First-principles data

## C15 Al2Sc, averaged over orientations, single crystal with fully diffuse surfaces
RPBE + a Boltzmann size-effect model results
remark: not checked against measurements; its bulk resistivity comes from a calculation that missed its lab check
electrical resistivity as a 5 nm thin film at 295 K: 32.9 μΩ-cm
electrical resistivity as a 10 nm thin film at 295 K: 25.9 μΩ-cm
electrical resistivity as a 20 nm thin film at 295 K: 22.3 μΩ-cm
electrical resistivity as a 50 nm thin film at 295 K: 20.2 μΩ-cm

## amorphous InGaZnO4 with 6.9 OH groups/nm², surface Ga atom (bonded to 4 O, and to O of the adsorbate; 2.4 Å below the adsorbate-free surface's top heavy atom) beside intact adsorbed HCOOH, coverage 0.86 per nm²
r2SCAN ΔSCF on r2SCAN+rVV10 geometries results
remark: its lab check passed, but had no case like this; one small patch, and a learned potential made the glass; the surface is metastable, as it has a lower form
Ga 2p3/2 BE shift from the substrate signal: 0.64 eV
initial-state term of ΔEB(Ga 2p3/2) relative to the substrate line: 0.40 eV
final-state component of the Ga 2p3/2 CLS (referenced to the substrate line): 0.24 eV

## SiFCH3* → SiCH3* + F* on Ru(0001)
harmonic transition-state theory on rev-vdW-DF2 results
remark: this method missed its lab check on barriers
log₁₀ of the forward rate constant kf (s⁻¹) at 200 °C: 4.2
log₁₀ of the forward rate constant kf (s⁻¹) at 300 °C: 5.7
log₁₀ of the forward rate constant kf (s⁻¹) at 400 °C: 6.7
log10 of the backward rate constant in site⁻¹ s⁻¹ at 300 °C and unit coverages: 9.6

## gaseous Ru(OMe)3⁻, triplet, anion of: trimethoxoruthenium
ωB97M-V//ωB97X-D3(BJ) results
remark: a ground state's spin is unsure
singlet–triplet splitting ΔEST (singlet minus triplet, no ZPE): 0.09 eV
quintet–triplet electronic energy gap (EQ − ET): 0.33 eV

## orthorhombic niobium ruthenium boride NbRuB (#51), r2SCAN structure, axes b < c < a
HSE06 + Boltzmann transport with a constant mean free path results
remark: the same calculation in r2SCAN missed its lab check; so anisotropic that a polycrystal's value can lie far from the mean
apparent Hall density at T = 295 K based on the magnitude of the average RH: 1.02 ×10²² cm⁻³
ratio of Hall mobility to mean free path (in nm) at 295 K: 3.86 cm²/(V s)

## tetragonal Nb-Ga-Sn compound Nb5GaSn2 (#140), r2SCAN structure
r2SCAN + SOC results
specific Sharvin conductance, (001) plane: 0.384 ×10¹⁵ S/m²
specific Sharvin conductance, (100) plane: 0.259 ×10¹⁵ S/m²
specific Sharvin conductance, (110) plane: 0.263 ×10¹⁵ S/m²
specific Sharvin conductance, (101) plane: 0.377 ×10¹⁵ S/m²
specific Sharvin conductance, (111) plane: 0.365 ×10¹⁵ S/m²

## dissociative electron attachment to gas-phase PH(OH) yielding P(OH)⁻ + H
r2SCAN-D4//ωB97X-D3(BJ) results
remark: not checked against measurements
0 K thermochemical threshold energy: 2.54 eV

## amorphous InGaZnO_x (In/Ga/Zn molar ratio 1/1/4), O atom (bonded to 4 Zn; 3.13 Å from the defect) at an O vacancy (charge 0; the missing O was bonded to 4 Zn; nearest metals Zn at 1.5 Å, Zn at 1.8 Å, Zn at 1.9 Å, Zn at 3.2 Å and Zn at 3.3 Å)
r²SCAN results
remark: not checked against measurements; a learned potential made the glass; with the core hole its sign may differ
initial-state ΔBE(O 1s) vs. the O mean in the defect-free film: 0.00 eV
change in the atom's initial-state O 1s binding energy on introducing the defect: 0.00 eV

## gas-phase dissociation In(Me-amd) → In + Me-amd, Me-amd: N,N'-dimethylacetamidinato
ωB97M-V//ωB97X-D3(BJ) results
remark: not checked against measurements
bond cleavage energy at 0 K: 3.21 eV

## 2D GeS (monolayer, SnS prototype), at +4% biaxial strain, relaxed from a polar start
r2SCAN+rVV10 results
remark: not checked against measurements
armchair lattice parameter aac: 4.780 Å
a_zigzag: 3.676 Å
thickness from atomic positions (z_max − z_min): 2.57 Å
polar displacement of the metal atoms along the armchair direction: 0.804 Å
in-plane 2D polarization: 524 pC/m
cation effective charge over the full polar displacement: 3.6 e

## gaseous Ti(OH), name: hydroxotitanium
r2SCAN-D4//ωB97X-D3(BJ) results
remark: not checked against measurements; a ground state's spin is unsure
IE_v: 6.63 eV
EA_v: 0.54 eV
adiabatic EA: 0.58 eV

## amorphous In-Ga-O with In:Ga = 1:5, In atom (bonded to 6 O; 3.95 Å from the defect) at interstitial H (charge +1; as a hydroxyl; nearest metals Ga at 2.4 Å, Ga at 2.5 Å, In at 2.7 Å, Ga at 2.8 Å and Ga at 3.0 Å)
HSE06 on r2SCAN geometries results
remark: such values missed their lab check, which had only other elements; a learned potential made the glass; the sign means little, as η is near 1
¹¹⁵In quadrupolar coupling constant C_Q: 174 MHz